Relaxed structures from a DFT study of an extra C atom in amorphous Ti47N33O20

They can include metastable forms, forms that only their symmetry keeps from distorting, and reference structures, such as a clean host or a free molecule. Many lattices were held, and may come from another functional. Learned potentials proposed many of the starting structures, and made any amorphous part.

A cell of the glass after its guest was taken out (40 N, 24 O and 56 Ti atoms), relaxed in r2SCAN:
120
Lattice="10.8884 -0.0926 -0.0465 -0.0935 10.852 -0.0306 -0.0482 -0.0314 11.042" pbc="T T T"
N 8.154 4.61 0.085
Ti 6.185 5.017 0.337
O 0.004 8.744 0.306
Ti 8.552 6.555 0.436
N 2.774 10.236 0.399
Ti 4.249 2.957 0.524
Ti 0.822 10.607 0.616
Ti 3.456 7.018 0.688
Ti 1.2 2.627 0.841
N 0.933 4.728 0.76
O 3.977 5.232 0.811
Ti 0.636 6.688 0.766
N 7.967 8.592 0.813
N 9.564 10.747 0.85
Ti 7.581 -0.027 1.038
N 9.964 2.743 0.951
Ti 7.871 2.909 1.024
Ti 4.646 9.81 1.082
O 4.85 1.128 1.328
N 5.98 3.616 1.782
O 6.891 6.256 1.919
N 9.913 6.618 2.049
N 2.867 2.928 2.114
Ti 2.404 4.787 2.139
O 4.591 7.945 2.132
Ti 9.528 8.999 2.136
O 2.145 6.979 2.204
Ti 3.111 0.866 2.281
N 1.071 0.982 2.26
Ti 10.27 4.399 2.263
Ti 6.616 8.155 2.289
Ti 9.933 1.245 2.366
O 6.069 10.105 2.483
N 7.801 1.442 2.595
Ti 5.882 2.027 2.824
N 3.043 9.918 3.303
O 0.261 8.722 3.375
N 8.491 4.546 3.533
Ti 8.53 6.485 3.55
N 0.984 4.764 3.642
Ti 6.078 4.911 3.558
Ti 1.335 2.586 3.665
Ti 0.611 6.826 3.691
Ti 3.326 8.082 3.699
N 8.115 8.533 3.72
Ti 7.756 10.513 3.733
Ti 1.053 10.451 3.81
N 9.782 10.611 3.775
O 4.335 1.429 3.898
N 10.263 2.57 3.959
N 4.1 5.055 4.121
Ti 8.205 2.742 4.165
N 6.298 3.188 4.58
O 6.696 6.536 4.552
Ti 4.577 10.419 4.597
Ti 10.192 4.521 4.795
Ti 4.331 3.138 4.888
N 9.924 6.635 4.947
Ti 2.388 5.036 5.044
N 2.154 7.143 5.104
Ti 9.805 8.907 5.054
N 6.45 10.565 5.137
N 4.642 8.449 5.208
Ti 10.176 1.041 5.335
O 2.322 2.916 5.35
Ti 6.715 8.38 5.396
N 0.865 10.249 5.816
N 8.441 1.912 6.038
Ti 1.937 1.145 6.207
Ti 4.06 6.767 6.248
O 3.891 0.127 6.295
Ti 6.661 2.778 6.596
Ti 7.7 0.127 6.695
N 10.281 4.48 6.675
Ti 1.387 8.3 6.721
N 4.627 2.873 6.767
O 2.89 5.227 6.891
Ti 9.913 6.408 6.867
O 0.167 1.572 7.144
N 10.153 8.467 7.059
N 5.432 5.738 7.238
Ti 4.582 9.289 7.183
Ti 9.409 3.045 7.429
N 6.479 9.123 7.474
O 8.235 6.64 7.743
Ti 10.605 10.306 7.67
N 3.323 7.796 7.795
Ti 4.492 1.239 7.899
N 0.736 6.705 7.851
Ti 8.338 8.58 7.924
N 6.487 1.249 7.962
N 7.63 3.775 8.031
Ti 4.303 4.313 8.006
O 2.522 1.548 8.148
Ti 6.813 5.49 8.467
Ti 2.303 6.157 8.604
O 1.265 9.424 8.594
N 8.904 10.628 8.653
O 3.951 10.371 8.817
Ti 1.268 2.744 9.084
O 2.461 4.281 9.099
N 10.206 2.991 9.2
Ti 7.162 0.081 9.38
Ti 6.522 2.769 9.446
Ti 0.201 7.869 9.387
Ti 2.962 8.808 9.486
N 5.419 4.444 9.612
O 4.575 1.981 9.854
Ti 2.926 0.815 10.077
O 6.835 6.582 10.159
N 0.929 1.137 10.332
O 10.075 6.235 10.281
Ti 9.717 1.332 10.373
N 1.969 7.202 10.352
Ti 9.162 9.42 10.381
Ti 6.484 8.397 10.509
Ti 10.019 4.241 10.634
O 4.485 8.2 10.609
N 7.599 1.556 10.659
O 5.893 10.269 10.755

A cell of the glass with one added C atom (1 C, 40 N, 24 O and 56 Ti atoms), relaxed in r2SCAN:
121
Lattice="10.7006 -0.3359 0.0496 -0.3339 10.9303 0.0815 0.0476 0.0807 11.099" pbc="T T T"
C 2.143 6.737 0.427
Ti 1.62 2.319 0.477
O 3.582 2.845 0.475
Ti 4.147 6.963 0.458
N 9.848 2.56 0.627
O 8.174 7.103 0.56
N 0.062 8.664 0.865
O 1.437 4.186 1.01
Ti 10.246 4.491 0.992
N 3.373 9.142 1.268
N 9.058 10.61 1.296
N 6.319 3.488 1.414
Ti 6.797 5.768 1.396
Ti 7.153 8.778 1.37
Ti 3.05 0.082 1.655
Ti 6.511 1.248 1.759
N 4.265 5.28 1.797
N 5.753 7.448 1.883
Ti 1.72 8.132 1.921
O 8.618 4.96 2.043
N 1.252 1.134 2.125
Ti 2.306 5.448 2.107
Ti 9.377 6.905 2.195
Ti -0.024 10.215 2.235
N 6.145 10.225 2.24
N 4.607 1.262 2.316
Ti 9.877 1.392 2.365
O 0.371 6.144 2.418
Ti 4.521 3.212 2.48
Ti 4.754 9.003 2.771
N 8.303 8.59 2.941
N 7.927 1.636 3.125
Ti 7.404 3.63 3.101
O 2.769 3.681 3.36
O 6.481 5.449 3.527
Ti 4.599 6.304 3.492
O 2.568 6.812 3.526
N 0.615 8.781 3.58
Ti 7.634 10.5 3.579
O 9.942 -0.271 3.798
Ti 1.659 2.109 3.808
O -0.067 2.906 3.823
O 3.512 10.102 3.883
Ti 7.163 7.255 3.978
N 9.264 6.682 4.222
Ti 4.861 0.847 4.309
N 5.689 3.029 4.256
N 5.319 8.022 4.45
Ti 0.626 6.877 4.469
Ti 9.53 8.634 4.66
N 1.588 0.38 4.784
O 6.641 0.132 4.927
Ti 1.988 9.55 5.001
N 8.299 3.864 5.081
Ti 7.447 2.046 5.207
Ti 3.82 3.316 5.164
O 4.318 5.333 5.234
Ti 10.08 3.078 5.69
Ti 6.28 4.55 5.735
O 0.106 5.374 5.701
Ti 10.518 -0.042 5.759
O 1.875 2.888 5.814
Ti 8.831 5.595 5.758
N 7.146 6.62 5.935
N 1.225 7.942 6.026
N 9.041 1.223 6.085
N 4.455 1.533 6.102
Ti 5.746 7.892 6.311
Ti 2.479 1.022 6.444
Ti 7.453 10.343 6.501
N 9.307 9.228 6.646
O 2.836 10.015 6.731
O 6.768 2.827 6.913
Ti 3.922 5.414 7.173
O 5.625 9.694 7.206
O 4.107 7.379 7.25
N 0.723 0.71 7.405
Ti 4.549 0.101 7.564
Ti 8.449 7.645 7.555
Ti 2.267 7.701 7.592
Ti 4.911 2.87 7.704
N 10.557 3.214 7.66
Ti 1.99 3.525 7.725
N 5.718 4.949 7.758
Ti 0.035 5.522 7.818
N 2.063 5.606 7.91
N 8.785 5.636 7.905
Ti 9.581 1.223 8.057
O 7.838 -0.04 8.255
N 3.232 1.739 8.311
Ti 7.451 4.166 8.33
Ti -0.088 9.706 8.272
O 6.732 7.722 8.385
N 1.723 8.896 9.11
Ti 1.454 1.155 9.25
Ti 6.753 1.263 9.217
N 8.478 2.429 9.236
Ti 6.08 9.407 9.232
Ti 5.715 6.299 9.295
N 9.606 7.862 9.264
N 5.139 -0.062 9.627
N 5.715 2.883 9.702
N 1.589 3.174 9.701
Ti 10.313 3.267 9.711
N 9.923 10.636 9.651
N 0.041 5.612 10.03
N 4.074 5.575 10.003
Ti 8.874 6.083 10.022
Ti 4.117 1.585 10.057
O 4.792 8.169 10.051
Ti 2.104 5.172 10.186
N 7.006 5.181 10.255
Ti 0.747 7.664 10.354
Ti 3.239 9.706 10.376
O 7.352 9.423 10.613
Ti 9.308 0.955 10.807
N 2.533 0.504 10.892
Ti 7.688 3.348 10.903
Ti 9.374 9.147 10.852
Ti 5.03 4.183 11.034
O 7.324 1.248 11.137

A cell of the glass after its guest was taken out (40 N, 24 O and 56 Ti atoms), relaxed in r2SCAN:
120
Lattice="10.7006 -0.3359 0.0496 -0.3339 10.9303 0.0815 0.0476 0.0807 11.099" pbc="T T T"
Ti 1.602 2.362 0.489
O 3.576 2.849 0.479
N 9.952 2.557 0.629
Ti 4.097 7 0.582
O 8.209 7.119 0.552
N 0.102 8.63 0.83
O 1.518 4.318 0.914
Ti 10.273 4.511 0.955
N 3.328 9.052 1.262
N 9.081 10.598 1.28
N 6.31 3.527 1.419
Ti 6.862 5.797 1.369
Ti 7.154 8.771 1.373
Ti 3.06 0.052 1.635
Ti 6.514 1.247 1.759
N 4.163 5.283 1.837
N 5.752 7.429 1.847
O 8.674 4.96 2.048
Ti 1.696 8.058 1.969
N 1.28 1.125 2.111
Ti 9.4 6.935 2.19
Ti 0.013 10.19 2.214
N 6.146 10.229 2.228
N 4.609 1.258 2.309
Ti 2.267 5.298 2.342
O 0.465 6.23 2.271
Ti 9.907 1.367 2.358
Ti 4.534 3.21 2.485
Ti 4.753 8.99 2.76
N 8.309 8.594 2.94
N 7.939 1.643 3.111
Ti 7.416 3.64 3.093
O 2.761 3.662 3.392
O 6.49 5.455 3.497
Ti 4.615 6.307 3.498
O 2.547 6.751 3.635
N 0.631 8.766 3.573
Ti 7.645 10.504 3.563
O 9.957 -0.276 3.789
Ti 1.66 2.048 3.829
O -0.046 2.91 3.81
O 3.516 10.086 3.87
Ti 7.179 7.253 3.979
N 9.3 6.673 4.211
Ti 4.861 0.83 4.298
N 5.7 3.019 4.251
N 5.343 8.02 4.446
Ti 0.649 6.885 4.529
Ti 9.533 8.636 4.653
N 1.584 0.349 4.788
O 6.652 0.124 4.914
Ti 2.002 9.537 5.007
N 8.293 3.866 5.079
Ti 7.433 2.052 5.201
Ti 3.83 3.274 5.173
O 4.336 5.307 5.211
Ti 10.072 3.064 5.676
Ti 6.278 4.543 5.749
O 0.12 5.354 5.684
Ti 10.511 -0.048 5.761
O 1.878 2.854 5.803
Ti 8.839 5.592 5.754
N 7.161 6.625 5.936
N 1.22 7.945 6.047
N 9.033 1.22 6.076
N 4.472 1.517 6.11
Ti 5.757 7.89 6.318
Ti 2.489 0.996 6.442
Ti 7.451 10.343 6.504
N 9.296 9.229 6.64
O 2.854 9.999 6.733
O 6.763 2.848 6.925
Ti 3.895 5.406 7.112
O 5.624 9.688 7.213
O 4.119 7.364 7.26
N 0.73 0.715 7.402
Ti 4.559 0.099 7.57
N 10.541 3.203 7.639
Ti 8.43 7.648 7.555
Ti 2.282 7.701 7.608
Ti 4.902 2.879 7.719
Ti 1.982 3.498 7.698
N 5.657 4.968 7.787
Ti 0.021 5.508 7.804
N 2.063 5.586 7.885
N 8.774 5.633 7.899
Ti 9.58 1.234 8.054
O 7.827 -0.026 8.25
N 3.235 1.732 8.313
Ti 7.404 4.195 8.347
Ti -0.104 9.729 8.258
O 6.719 7.708 8.414
N 1.724 8.914 9.103
Ti 6.757 1.282 9.222
N 8.477 2.437 9.239
Ti 6.071 9.405 9.248
Ti 1.467 1.162 9.257
Ti 5.617 6.345 9.342
N 9.638 7.855 9.255
N 5.142 -0.058 9.628
N 9.908 10.66 9.643
N 5.718 2.906 9.716
N 1.575 3.173 9.682
Ti 10.287 3.297 9.697
Ti 8.856 6.074 9.995
Ti 4.12 1.591 10.068
Ti 2.063 5.118 10.062
N 0.076 5.666 10.051
O 4.766 8.184 10.07
N 3.959 5.656 10.163
Ti 0.667 7.709 10.234
N 6.95 5.23 10.267
Ti 3.242 9.67 10.375
O 7.349 9.413 10.61
Ti 9.316 0.989 10.808
N 2.538 0.508 10.891
Ti 7.631 3.375 10.876
Ti 9.376 9.187 10.87
O 7.335 1.263 11.142
Ti 5.008 4.223 11.059

A cell of the glass after its guest was taken out (40 N, 24 O and 56 Ti atoms), relaxed in r2SCAN:
120
Lattice="10.7006 -0.3359 0.0496 -0.3339 10.9303 0.0815 0.0476 0.0807 11.099" pbc="T T T"
O 7.287 1.192 0.048
Ti 1.623 2.344 0.504
O 3.575 2.866 0.47
O 8.205 7.122 0.544
N 9.931 2.57 0.637
Ti 4.094 6.988 0.589
N 0.097 8.638 0.808
O 1.512 4.304 0.93
Ti 10.278 4.521 0.95
N 3.344 9.038 1.284
N 9.067 10.601 1.287
N 6.314 3.54 1.419
Ti 6.866 5.795 1.364
Ti 7.15 8.767 1.378
Ti 3.079 0.037 1.673
Ti 6.508 1.256 1.76
N 4.152 5.284 1.84
N 5.757 7.419 1.868
Ti 1.689 8.05 1.937
N 1.272 1.119 2.114
O 8.673 4.962 2.051
Ti 9.391 6.934 2.184
Ti 0.004 10.19 2.206
N 6.135 10.235 2.223
N 4.604 1.285 2.304
O 0.462 6.232 2.279
Ti 9.892 1.367 2.359
Ti 2.259 5.294 2.352
Ti 4.538 3.236 2.486
Ti 4.762 8.982 2.771
N 8.299 8.591 2.938
N 7.931 1.643 3.117
Ti 7.418 3.644 3.098
O 2.754 3.66 3.399
O 6.478 5.443 3.511
Ti 4.609 6.304 3.51
O 2.55 6.785 3.614
N 0.595 8.749 3.553
Ti 7.63 10.508 3.56
O 9.945 -0.283 3.791
Ti 1.658 2.046 3.825
O -0.053 2.898 3.82
O 3.525 10.117 3.848
Ti 7.164 7.252 3.975
N 9.284 6.669 4.207
Ti 4.879 0.848 4.29
N 5.69 3.017 4.256
Ti 0.637 6.883 4.516
N 5.332 8.02 4.466
Ti 9.505 8.634 4.647
N 1.571 0.334 4.769
O 6.648 0.115 4.925
Ti 1.961 9.515 4.867
N 8.288 3.861 5.08
Ti 7.417 2.051 5.205
Ti 3.823 3.267 5.176
O 4.299 5.317 5.226
Ti 10.054 3.051 5.672
O 0.126 5.337 5.669
Ti 10.506 -0.05 5.761
O 1.877 2.828 5.803
Ti 6.261 4.553 5.754
Ti 8.838 5.586 5.75
N 7.161 6.62 5.939
N 1.268 7.935 6.031
N 9.026 1.215 6.08
N 4.468 1.511 6.111
Ti 5.777 7.885 6.333
Ti 2.507 0.957 6.401
Ti 7.451 10.342 6.512
N 9.294 9.224 6.636
O 2.908 9.965 6.677
O 6.756 2.869 6.924
Ti 3.852 5.397 7.125
O 5.621 9.686 7.238
O 4.136 7.351 7.347
N 0.755 0.727 7.392
Ti 2.472 8.252 7.437
Ti 4.598 0.128 7.607
N 10.522 3.191 7.645
Ti 8.431 7.633 7.554
Ti 4.901 2.876 7.731
Ti 1.959 3.348 7.722
N 5.637 4.978 7.784
Ti 0.073 5.46 7.77
N 2.079 5.368 7.931
N 8.81 5.634 7.881
Ti 9.575 1.227 8.064
O 7.823 -0.021 8.253
N 3.246 1.693 8.331
Ti 7.404 4.216 8.342
Ti -0.151 9.742 8.261
O 6.731 7.709 8.419
N 1.709 8.991 9.083
Ti 6.757 1.287 9.228
N 8.471 2.444 9.235
Ti 1.48 1.099 9.293
Ti 5.606 6.352 9.336
N 9.652 7.852 9.261
Ti 6.068 9.394 9.262
N 9.888 10.677 9.64
N 5.16 -0.048 9.656
N 5.721 2.914 9.717
N 1.547 3.114 9.701
Ti 10.275 3.294 9.707
Ti 2.074 5.052 10.035
N 0.114 5.666 10.03
Ti 8.881 6.072 9.989
Ti 4.127 1.596 10.095
O 4.777 8.18 10.095
N 3.943 5.659 10.164
Ti 0.676 7.735 10.223
N 6.952 5.239 10.255
Ti 3.266 9.678 10.405
O 7.348 9.423 10.616
Ti 9.302 0.997 10.818
N 2.549 0.488 10.919
Ti 7.627 3.384 10.869
Ti 9.358 9.195 10.869
Ti 5.015 4.238 11.057

A cell of the glass with one added C atom (1 C, 40 N, 24 O and 56 Ti atoms), relaxed in r2SCAN:
121
Lattice="10.7006 -0.3359 0.0496 -0.3339 10.9303 0.0815 0.0476 0.0807 11.099" pbc="T T T"
N 2.114 6.678 0.443
Ti 1.639 2.278 0.489
O 3.567 2.861 0.465
Ti 4.093 6.985 0.453
O 8.187 7.103 0.545
N 9.81 2.531 0.622
N 0.053 8.651 0.834
O 1.418 4.15 1.037
Ti 10.243 4.431 1.018
N 3.343 9.073 1.246
N 9.032 10.587 1.291
N 6.293 3.494 1.401
Ti 6.788 5.771 1.365
Ti 7.13 8.77 1.359
Ti 3.052 0.035 1.678
Ti 6.487 1.242 1.747
N 4.23 5.282 1.784
N 5.734 7.43 1.845
Ti 1.675 8.079 1.903
O 8.599 4.956 2.013
N 1.235 1.105 2.119
Ti 2.299 5.421 2.112
Ti 9.35 6.9 2.201
Ti -0.043 10.192 2.22
N 6.108 10.214 2.229
N 4.58 1.266 2.29
Ti 9.85 1.364 2.362
O 0.359 6.157 2.396
Ti 4.503 3.214 2.458
Ti 4.731 8.97 2.753
N 8.27 8.576 2.935
N 7.902 1.623 3.118
Ti 7.38 3.621 3.09
O 2.743 3.689 3.355
O 6.452 5.434 3.517
Ti 4.58 6.293 3.481
O 2.55 6.812 3.511
N 0.563 8.745 3.549
Ti 7.593 10.487 3.569
Ti 1.649 2.092 3.791
O 3.492 10.108 3.833
O 10.615 2.548 3.864
O 9.579 10.64 3.87
Ti 7.143 7.232 3.967
N 5.66 3.015 4.241
N 9.236 6.665 4.211
Ti 4.85 0.849 4.28
N 5.306 8.012 4.44
Ti 0.597 6.849 4.468
Ti 9.485 8.629 4.646
N 1.558 0.354 4.755
O 6.615 0.112 4.926
Ti 1.929 9.519 4.864
Ti 3.795 3.296 5.149
N 8.274 3.851 5.071
Ti 7.415 2.034 5.192
O 4.27 5.331 5.226
Ti 10.5 -0.048 5.747
Ti 10.047 3.061 5.672
Ti 6.248 4.547 5.726
O 0.096 5.338 5.661
O 1.858 2.844 5.801
Ti 8.82 5.575 5.758
N 7.131 6.612 5.922
N 1.258 7.918 6.004
N 9.02 1.216 6.081
N 4.436 1.518 6.09
Ti 5.76 7.894 6.302
Ti 2.483 0.972 6.391
Ti 7.439 10.342 6.498
N 9.295 9.227 6.629
O 2.875 9.955 6.671
O 6.74 2.839 6.902
Ti 3.855 5.399 7.155
O 5.607 9.691 7.217
O 4.134 7.356 7.318
N 0.737 0.718 7.387
Ti 2.449 8.22 7.423
Ti 8.428 7.639 7.516
Ti 4.57 0.128 7.583
Ti 4.888 2.867 7.701
N 10.517 3.206 7.653
Ti 1.931 3.38 7.731
N 5.669 4.955 7.741
Ti 0.076 5.487 7.824
N 2.069 5.372 7.925
N 8.785 5.642 7.866
Ti 9.56 1.212 8.057
O 7.823 -0.045 8.252
N 3.23 1.701 8.316
Ti 7.419 4.18 8.314
Ti -0.14 9.712 8.266
O 6.735 7.721 8.385
N 1.718 8.946 9.097
Ti 6.73 1.271 9.195
N 8.447 2.43 9.217
N 9.615 7.862 9.244
Ti 6.069 9.403 9.227
Ti 1.454 1.088 9.273
Ti 5.666 6.312 9.274
N 5.151 -0.044 9.638
N 9.89 10.639 9.64
N 5.697 2.896 9.694
N 1.556 3.11 9.717
Ti 10.287 3.232 9.714
Ti 8.847 6.112 9.942
N 4.034 5.607 10
Ti 4.115 1.596 10.071
C -0.001 5.606 10.062
O 4.789 8.171 10.06
Ti 2.041 5.088 10.165
N 6.97 5.19 10.235
Ti 0.76 7.666 10.343
Ti 3.259 9.734 10.376
O 7.34 9.425 10.607
Ti 9.258 0.934 10.809
Ti 9.348 9.131 10.84
N 2.536 0.488 10.905
Ti 7.638 3.345 10.876
Ti 5.006 4.216 11.019
O 7.29 1.246 11.123

A cell of the glass after its guest was taken out (40 N, 24 O and 56 Ti atoms), relaxed in r2SCAN:
120
Lattice="10.7006 -0.3359 0.0496 -0.3339 10.9303 0.0815 0.0476 0.0807 11.099" pbc="T T T"
O 3.545 2.885 0.444
N 2.088 6.661 0.388
Ti 1.626 2.296 0.478
Ti 4.103 6.977 0.459
O 8.164 7.1 0.53
N 9.776 2.538 0.621
N 0.062 8.669 0.83
O 1.364 4.184 1.002
Ti 10.188 4.404 1.141
N 3.342 9.078 1.247
N 9.035 10.586 1.272
N 6.291 3.492 1.404
Ti 6.778 5.762 1.368
Ti 7.125 8.773 1.351
Ti 3.04 0.045 1.675
Ti 6.477 1.237 1.731
N 4.211 5.28 1.797
N 5.732 7.427 1.843
Ti 1.685 8.068 1.895
N 1.223 1.115 2.114
O 8.584 4.938 2.074
Ti 2.284 5.408 2.094
Ti 9.357 6.908 2.144
Ti -0.045 10.202 2.218
N 6.099 10.211 2.221
N 4.57 1.273 2.291
Ti 9.832 1.361 2.357
O 0.364 6.166 2.394
Ti 4.491 3.221 2.475
Ti 4.722 8.964 2.754
N 8.263 8.581 2.92
N 7.876 1.609 3.111
Ti 7.349 3.607 3.107
O 2.72 3.696 3.351
O 6.427 5.426 3.528
Ti 4.556 6.285 3.517
O 2.54 6.798 3.507
N 0.569 8.752 3.544
Ti 7.579 10.483 3.574
Ti 1.633 2.093 3.796
O 10.602 2.553 3.838
O 3.49 10.102 3.844
Ti 7.141 7.23 3.949
O 9.565 10.634 3.866
N 9.224 6.663 4.179
Ti 4.833 0.853 4.289
N 5.638 3.014 4.258
Ti 0.598 6.88 4.429
N 5.301 7.995 4.438
Ti 9.47 8.616 4.638
N 1.552 0.353 4.753
O 6.601 0.103 4.926
Ti 1.935 9.516 4.889
N 8.247 3.831 5.072
Ti 7.383 2.027 5.213
Ti 3.771 3.326 5.179
O 4.255 5.34 5.278
O 0.103 5.301 5.569
Ti 10.493 -0.07 5.746
Ti 10.024 3.027 5.659
Ti 6.23 4.549 5.747
Ti 8.796 5.569 5.704
O 1.867 2.84 5.811
N 7.149 6.608 5.935
N 1.243 7.886 6.009
N 9.001 1.185 6.058
N 4.429 1.519 6.098
Ti 5.765 7.884 6.3
Ti 2.469 0.964 6.401
Ti 7.439 10.337 6.498
N 9.287 9.195 6.638
O 2.865 9.942 6.686
O 6.742 2.836 6.926
O 5.61 9.681 7.216
Ti 3.848 5.406 7.255
O 4.134 7.379 7.293
N 0.721 0.704 7.381
Ti 2.43 8.175 7.441
Ti 0.123 5.494 7.546
Ti 4.56 0.122 7.584
N 10.548 3.196 7.606
Ti 8.478 7.583 7.565
Ti 4.885 2.875 7.714
Ti 1.972 3.401 7.758
N 5.687 4.968 7.766
N 8.87 5.577 7.89
Ti 9.571 1.221 8.038
N 2.018 5.531 8.069
O 7.824 -0.04 8.251
N 3.212 1.717 8.316
Ti 7.444 4.196 8.316
Ti -0.133 9.697 8.274
O 6.77 7.731 8.39
N 1.726 8.986 9.096
Ti 6.741 1.285 9.189
N 8.458 2.448 9.203
Ti 6.062 9.409 9.222
Ti 1.44 1.122 9.268
Ti 5.736 6.325 9.309
N 9.693 7.785 9.265
N 5.146 -0.038 9.63
N 9.897 10.632 9.633
N 5.705 2.893 9.707
N 1.532 3.189 9.721
Ti 10.271 3.262 9.676
N 4.081 5.596 9.996
Ti 4.107 1.603 10.065
Ti 2.197 5.125 10.119
Ti 8.943 6.055 10.058
O 4.789 8.18 10.055
N 7.04 5.189 10.237
Ti 0.779 7.715 10.353
Ti 3.252 9.744 10.383
O 7.34 9.413 10.595
Ti 9.289 0.942 10.789
Ti 9.338 9.13 10.838
N 2.534 0.505 10.902
Ti 7.676 3.342 10.881
Ti 5.028 4.187 11.023
O 7.313 1.245 11.113

A cell of the glass with one added C atom (1 C, 40 N, 24 O and 56 Ti atoms), relaxed in r2SCAN:
121
Lattice="10.646 -0.0632 -0.068 -0.0619 10.9038 0.0341 -0.0683 0.033 10.945" pbc="T T T"
Ti 9.894 8.931 0.243
O 9.64 2.212 0.445
Ti 1.39 0.092 0.451
Ti 5.49 4.021 0.451
Ti 5.425 0.256 0.749
Ti 8.2 0.852 0.847
N 1.45 9.003 0.773
O 1.118 4.636 0.92
O 7.312 2.72 0.965
Ti 3.48 2.154 1.155
O 3.469 7.141 1.184
N 6.61 5.605 1.423
Ti 1.371 7.029 1.421
N 5.43 9.174 1.385
N 3.395 0.211 1.541
Ti 5.333 7.15 1.463
O 8.752 9.988 1.523
Ti 0.721 2.729 1.611
Ti 8.73 6.455 1.586
Ti 3.184 9.111 1.818
Ti 2.915 4.64 1.936
N 10.241 7.718 1.992
N 0.451 0.68 2.163
N 6.787 0.517 2.33
N 4.729 3.551 2.297
Ti 7.051 9.476 2.542
Ti 6.375 2.439 2.625
Ti 10.423 9.676 2.725
N 2.299 2.796 2.817
O 7.868 7.722 2.91
O 10.183 3.166 3.046
O 2.012 6.053 3.061
Ti 2.188 0.721 3.211
Ti 4.836 0.049 3.327
Ti 5.695 5.101 3.299
O 9.282 5.576 3.265
O 5.245 7.089 3.501
N 7.2 3.815 3.602
Ti 10.109 1.373 3.7
N 3.083 9.678 3.803
Ti 9.775 7.298 3.983
O 9.037 10.588 4.039
Ti 3.893 2.726 4.071
Ti 1.979 7.832 4.122
Ti 8.957 3.907 4.26
N 6.231 9.576 4.29
N 5.616 1.672 4.51
Ti 7.329 0.519 4.583
Ti 6.952 7.443 4.62
N 0.424 8.975 4.653
Ti 2.559 5.27 4.79
N 0.96 0.925 4.98
N 4.439 4.43 5.025
Ti 4.487 8.718 5.044
N 6.809 5.625 5.241
O 0.671 6.503 5.247
C 8.666 1.958 5.33
Ti 6.324 3.555 5.469
N 3.269 7.096 5.46
N 8.609 7.741 5.59
Ti 1.884 10.162 5.667
Ti 9.832 0.282 6.011
O 3.444 2.035 6.011
N 1.739 3.952 5.999
Ti 4.922 6.143 5.997
N 9.434 4.417 6.181
O 3.981 10.178 6.211
N 5.871 7.93 6.34
Ti 5.152 1.134 6.506
Ti 1.506 2.085 6.509
Ti 10.419 8.239 6.452
O 6.792 0.131 6.564
Ti 0.442 5.315 6.724
Ti 8.25 5.917 6.662
Ti 7.394 9.231 6.658
Ti 3.765 3.798 6.925
Ti 8.978 2.745 7.135
O 2.142 0.39 7.402
N 5.675 2.853 7.368
Ti 2.714 7.02 7.445
N 10.541 1.516 7.541
N 9.316 9.699 7.479
N 1.554 8.757 7.583
N 9.912 6.608 7.689
N 4.402 5.727 7.945
Ti 6.142 4.69 8.143
Ti 3.412 9.908 8.059
O 1.565 5.497 8.331
Ti 5.632 7.578 8.306
Ti 0.484 10.395 8.293
O 4.704 0.562 8.405
O 2.666 3.013 8.424
N 7.306 6.338 8.398
N 6.996 9.114 8.607
Ti 8.655 7.851 8.805
N 8.319 1.981 8.939
N 3.666 8.152 8.901
Ti 8.293 10.802 9.01
Ti 6.185 1.931 9.221
O 10.381 3.869 9.315
Ti 3.162 1.496 9.423
Ti 10.426 1.849 9.559
Ti -0.032 5.965 9.565
O 10.481 7.975 9.662
O 2.41 10.508 9.741
N 6.651 3.979 9.825
Ti 1.817 8.511 9.775
Ti 1.817 4.087 10.049
Ti 3.819 6.359 10.015
N 10.146 10.771 10.097
N 6.899 0.195 10.402
Ti 8.478 3.493 10.378
Ti 7.071 6.032 10.422
O 1.709 6.636 10.437
N 5.532 7.323 10.368
Ti 6.644 8.973 10.527
N 4.735 1.993 10.609
N 1.681 2.127 10.772
N 3.569 4.494 10.927
O 9.009 5.338 10.89
N 8.146 7.769 10.891
